DFT results

We ran r2SCAN on FeNi15Zn4 (P4/mmm) and found that its Fe 3d PDOS at EF (states/eV/Fe atom) is 0.36, its Ni 3d PDOS at EF (states/eV/Ni atom) is 0.62 and its Zn 3d PDOS at EF (states/eV/Zn atom) is 0.024.

When Y2MgRh2 (C2/c) is calculated with r2SCAN, the Y 4d PDOS at EF (states/eV/Y atom) is 0.58 and the Rh 4d PDOS at EF (states/eV/Rh atom) is 0.31.

We ran r2SCAN on LaRuZn2 (C2/c) and found that its La 5d PDOS at EF (states/eV/La atom) is 0.69, its La 4f PDOS at EF (states/eV/La atom) is 0.087, its Ru 4d PDOS at EF (states/eV/Ru atom) is 0.52 and its Zn 3d PDOS at EF (states/eV/Zn atom) is 0.010.

We ran r2SCAN on La5Co2Au (I4/mcm) and found that its La 5d PDOS at EF (states/eV/La atom) is 0.70, its La 4f PDOS at EF (states/eV/La atom) is 0.081, its Co 3d PDOS at EF (states/eV/Co atom) is 0.42 and its Au 5d PDOS at EF (states/eV/Au atom) is 0.033.